DFT results

| Crystal | Symmetry | Case | experimental value | Theory | Remark | Effective mass of electrons [m0] |
|---|---|---|---|---|---|---|
| InS | No. 58 | - | electron mass 0.4 m_e (orthorhombic) | PBEsol | - | 0.24 |
| C6HF2N3O6 | C2 | at 1.5 GPa | - | r2SCAN+D3(BJ) | - | 4.16 |
| CaMgPb$_{2}$P$_{4}$ | No. 82 | - | - | r2SCAN | - | 0.15 |
| Sr$_{2}$La$_{2}$ZnW$_{2}$O$_{12}$ | No. 166 | - | - | PBEsol | - | 1.66 |
| Ag$_{2}$POF$_{5}$ | No. 44 | with the lattice vectors of Ag$_{2}$AsOF$_{5}$ | - | PBEsol | - | 0.58 |
| Cs$_{2}$Sr$_{2}$AsSb | No. 99 | - | - | LDA | - | 0.21 |
| YScAlIn3Te6 | P1 | - | - | r2SCAN | doubtful | 1.12 |
| YAgSe$_{2}$ | No. 12 | with the lattice vectors of YAgS$_{2}$ | - | r2SCAN | - | 0.89 |
| ordered Hf$_{0.125}$Ti$_{0.875}$O$_{2}$ | No. 1 | [001] axis strained uniaxially by +1% | - | r2SCAN | - | 1.70 |
| BeZn2Se2Te | P3m1 | +2.25% biaxial strain in the (10-10) plane | - | TM | - | 0.14 |
| ordered Ga$_{0.2}$Al$_{0.8}$P | No. 119 | - | - | vdW-DF-C09 | doubtful | 0.33 |
| Zn2LaBiO6 | R-3 | +5.4% shear strain between [11-20] and [1-100] | - | N12 | - | 0.52 |
| Ag$_{2}$ZnSiS$_{4}$ | No. 7 | ε = +1.5% along [001], all other strain components zero | - | HSE06 | - | 0.23 |
| BaCaHf$_{2}$O$_{6}$ | No. 25 | - | - | mBJ | - | 0.75 |
| Al6P4SbAs | C222 | - | - | rSCAN | doubtful | 0.32 |
| CaRuO$_{4}$ | No. 141 | - | - | r2SCAN | doubtful | 6.65 |
| C10H6Te2 | P-1 | - | - | r2SCAN+D3(BJ)-ATM | - | 1.75 |
| MgInGaSiO$_{6}$ | No. 146 | - | - | PBEsol | - | 0.30 |
| C$_{24}$H$_{28}$N$_{2}$O$_{4}$ | No. 15 | at 3 GPa | - | SCC-DFTB+LJ (tight binding) | - | 3.18 |
| C$_{2}$Br$_{3}$N | No. 36 | at 3 GPa | - | HSE06+D3 | - | 1.09 |
| LaTiNO2 | I212121 | - | - | PBEsol | - | 1.12 |
| CaCdC$_{2}$O$_{6}$ | No. 148 | - | - | r2SCAN+D3(BJ) | - | 0.82 |
| Ca$_{2}$ZrO$_{4}$ | No. 139 | - | - | PBEsol | doubtful | 0.52 |
| Na$_{3}$Ba$_{3}$As$_{2}$Bi | No. 189 | at 3 GPa | - | r2SCAN | - | 0.30 |
| C4H4TlI3N2 | P-1 | - | - | HSE06+D3(BJ) | doubtful | 1.88 |
| BaHfAsPO8 | Cm | +2.4% biaxial strain in the (100) plane, other dimensions held | - | HSE06 | - | 0.64 |
| C2H8FN4O4P | Cc | -1.5% uniaxial strain along [001] | - | HSE06+D3 | - | 3.14 |
| Pb4SrTe5 | R-3m | - | - | PBEsol | - | 0.16 |
| BeAg2GeTe3S | P1 | - | - | r2SCAN | - | 0.31 |
| Li$_{2}$C$_{2}$N$_{2}$SeS | No. 6 | - | - | HLE16 | doubtful | 2.70 |
| Mg$_{4}$HgPbSe$_{4}$Te$_{2}$ | No. 8 | biaxially strained by +3% in the (010) plane | - | r2SCAN | - | 0.27 |
| N$_{2}$O | No. 62 | - | - | GAM | - | 1.79 |